r2SCAN+rVV10 run on RhC2O5 (space group P2_1/c, no. 14) finished: volume = 12.8 Å³ per atom
DFT-r2SCAN run on Ba5C2F2 (space group Cm) finished: volume = 34.5 Å³ per atom
DFT-r2SCAN run on MoMn3Al2Ge2 (space group P-4m2, no. 115) finished: volume = 14.2 Å³ per atom
r2SCAN+rVV10 run on Al2S3 (space group P63mc), no spin finished: volume = 19.6 Å³ per atom
DFT-r2SCAN run on Cu5In3 (space group Pm, no. 6) finished: volume = 15.7 Å³ per atom
r2SCAN+rVV10 run on Lu2MnO3(CN2) (space group P-6m2, no. 187) finished: volume = 13.0 Å³ per atom
r2SCAN+rVV10 run on Al2Te2S (space group Cmc2_1, no. 36) finished: volume = 28.8 Å³ per atom
r2SCAN+rVV10 run on Pt2ScInTe5 (space group R-3m, no. 166) finished: volume = 26.6 Å³ per atom
DFT-r2SCAN run on KBaBi2MnFe3O10 (space group Pmm2, no. 25) finished: volume = 13.2 Å³ per atom
DFT-r2SCAN run on CsNa2YBi2 (space group Pbcm, no. 57) finished: volume = 38.9 Å³ per atom
DFT-r2SCAN run on SrTi3Ag5 (space group Pmma, no. 51) finished: volume = 20.0 Å³ per atom
r2SCAN+U+rVV10 run on Fe9(OH)27·5H2O (space group P1) finished: volume = 8.0 Å³ per atom